formula  system  theory  result
aqueous [In(C2H7NO)(H2O)4]³⁺  octahedral, singlet, ligand bound by 1 alcohol OH and 1 amine N, protonated at coordinated alcohol O; ligand, in any protonation state: ethanolamine  ωB97M-V/SMD//B3LYP-D4 with no outer waters  Wiberg bond index between In and the amine N of the ligand 0.41; Wiberg bond order from In to the ligand's alcohol OH 0.29; smallest Wiberg bond order among the In–OH2 bonds 0.31; greatest In–O_w Wiberg index among the water ligands 0.33
aqueous [In(CH5N)(H2O)5]³⁺  octahedral, singlet, ligand bound by 1 amine N; ligand, in any protonation state: methylamine  ωB97M-V/SMD//B3LYP-D4 with no outer waters  Wiberg bond index between In and the amine N of the ligand 0.43; smallest Wiberg bond order among the In–OH2 bonds 0.31; greatest In–O_w Wiberg index among the water ligands 0.32